DFT results

When IrCo<sub>6</sub> (space group R-3) is calculated with revTPSS, the net magnetic moment is 1.5 μB/atom.

We ran PBE on the (11-20) facet of MnNiAl (space group P6<sub>3</sub>/mmc) (4.1 Å thick film) and found that its net magnetic moment is 1.2 μB/atom.

When the (10-10) facet of CoZn (space group P6/mmm) (7.1 Å thick film) is calculated with revPBE, the net magnetic moment is 0.7 μB/atom.

When a film with its surfaces parallel to the (110) planes of ScN (t ≈ 10 Å, outermost Sc atoms replaced with Ti) is calculated with PBEsol, the net magnetic moment is 0.1 μB/atom.

When a sheet of CrBr3 is calculated with r2SCAN, the net magnetic moment is 0.8 μB/atom.

When B2 CoFe (space group Pm-3m) is calculated with LDA, the net magnetic moment is 2.2 μB/atom. Measurements on CoFe (Pm-3m) find a saturation moment per atom of 2.35 μB (CuZn type, 0 K, ordered state).

We ran PBE on MnNiSeTe (space group P3m1) (remark: doubtful) and found that its net magnetic moment is 0.8 μB/atom.

We ran r2SCAN on the (100) facet of GdPd<sub>2</sub>P<sub>2</sub> (space group I4/mmm) (8.2 Å thick film) and found that its net magnetic moment is 1.5 μB/atom.

We ran PBE on ordered VMo<sub>0.5</sub>W<sub>0.5</sub>O<sub>4</sub> (space group P1) (remark: doubtful) and found that its net magnetic moment is 0.3 μB/atom.

We ran LDA on a (111) film of TiCo3 (about 8 Å thick, with Pt for the outermost Co) and found that its net magnetic moment is 0.3 μB/atom.

We ran PBEsol on the (111) surface of L12 MnPt3 (space group Pm-3m) (6.7 Å film) and found that its net magnetic moment is 1.1 μB/atom.

We ran r2SCAN+rVV10 on a sheet of CoC2N2S2 (space group C2/m) (2 layers) and found that its net magnetic moment is 0.1 μB/atom.

We ran PBE on the (100) surface of FeCoNi (space group I4mm) (5.0 Å film) and found that its net magnetic moment is 1.8 μB/atom.

We ran vdW-DF-cx on the (11-20) facet of NiFe (space group P-6m2) (8.8 Å thick film) and found that its net magnetic moment is 1.7 μB/atom.

We ran LDA on the (111) facet of L12 Ni<sub>3</sub>Fe (space group Pm-3m) (4.0 Å thick film) and found that its net magnetic moment is 1.1 μB/atom.

We ran r2SCAN on the (001) facet of CoNi<sub>4</sub> (space group C2/m) (10.5 Å thick film) and found that its net magnetic moment is 1.0 μB/atom.

We ran rev-vdW-DF2 on a sheet of 2H-VTe2 (space group P63/mmc) (2 layers) and found that its net magnetic moment is 0.3 μB/atom.

We ran LDA on L12 FeCu<sub>3</sub> (remark: not the ground state) and found that its net magnetic moment is 0.6 μB/atom.

When TiVO<sub>4</sub> (space group Pnc2) is calculated with PBEsol, the net magnetic moment is 0.2 μB/atom.

When FeCo<sub>5</sub> (space group Cm) is calculated with PBEsol, the net magnetic moment is 1.7 μB/atom.

When Ta<sub>3</sub>HfMn<sub>2</sub>Sb<sub>2</sub> (space group Pm) is calculated with r2SCAN, the net magnetic moment is 0.5 μB/atom.

We ran PBE on ZnCdCr4S8 (space group F-43m) and found that its net magnetic moment is 0.9 μB/atom.

When the (10-10) facet of MnNbP<sub>2</sub> (space group P-3m1) (8.5 Å thick film) is calculated with PBEsol, the net magnetic moment is 0.6 μB/atom.

We ran vdW-DF2 on the (10-10) surface of RhCo (space group P63/mmc) (4.5 Å film) and found that its net magnetic moment is 1.3 μB/atom.